First-principles data

Co-Pt-Ni compound CoPtNi (P3m1)
functional: DFT (LDA)
total magnetic moment per atom: 0.9 Bohr magnetons per atom

tantalum niobium vanadium carbide Ta2NbVC4 (P-6m2), (2+2) SL
functional: AM05
total magnetic moment per atom: 0.0 Bohr magnetons per atom

aluminum antimonide AlSb (F-43m)
functional: PBE0
computed Eg: 2.4 eV
measured: band gap = 1.6 eV (sphalerite, 298 K)

CdSiN2 (P3m1)
functional: DFT-PBEsol
theoretical density: 5.808 g cm⁻³
average nearest-neighbor distance: 1.831 Å
a-axis lattice constant: 3.115 Å
c lattice constant: 5.734 Å
mean nearest-neighbour distance of Si: 1.631 Å

TlRbYb2S2Se2 (R3m), (1+1) SL
functional: MACE-MPA-0 (machine-learned potential)
bulk modulus: 30 GPa

molybdenum selenide MoSe2, ultrathin sheet
functional: PBE+D3(BJ)
CBM depth below vacuum: 3.7 eV

ordered WS1.5Se0.5 (P3m1)
functional: GLLB-SC
hole effective mass (harmonic mean over directions): 0.695 m₀

ordered Ta0.5Nb0.5SSe (P3m1), (2+2) SL
functional: PBE+D3(BJ)
remark: doubtful
density of states within about 0.4 eV of the Fermi energy: 0.668 states/eV per atom